At the MACE-MPA-0 (machine-learned potential) level, Be2Hg3SSe4 in R3m (remark: without LO-TO splitting) shows a highest phonon wavenumber at q = 0 (without LO–TO splitting) of 538 cm-1.
At the PET-MAD-S 1.6 (machine-learned potential) level, Mg$_{7}$Bi$_{2}$ in P$\bar{3}$1m (remark: without LO-TO splitting) shows a highest phonon wavenumber at q = 0 (without LO–TO splitting) of 255 cm-1.
At the PET-MAD-S 1.6 (machine-learned potential) level, LaGa$_{2}$ in P6/mmm (remark: without LO-TO splitting) shows a highest phonon wavenumber at q = 0 (without LO–TO splitting) of 218 cm-1.
According to PET-OMat-S (machine-learned potential), LiAgBi2Se4 in P2/m (remark: without LO-TO splitting) has a highest phonon wavenumber at q = 0 (without LO–TO splitting) of 189 cm-1.
According to PET-OMat-S+D3(BJ) (machine-learned potential), Ba2UAu2S5 in C2/m (remark: without LO-TO splitting) has a highest phonon wavenumber at q = 0 (without LO–TO splitting) of 298 cm-1.
At the MACE-MPA-0 (machine-learned potential) level, YSc$_{2}$Se$_{3}$ in P$\bar{3}$m1 (remark: without LO-TO splitting) shows a highest phonon wavenumber at q = 0 (without LO–TO splitting) of 184 cm-1.
According to MACE-MPA-0 (machine-learned potential), Ba$_{2}$SrAl$_{2}$SnS$_{9}$ in P$\bar{3}$m1 (remark: without LO-TO splitting) has a highest phonon wavenumber at q = 0 (without LO–TO splitting) of 350 cm-1.
At the rVV10 level, SbPTe in P4/nmm (remark: without LO-TO splitting) shows a highest phonon wavenumber at q = 0 (without LO–TO splitting) of 119 cm-1.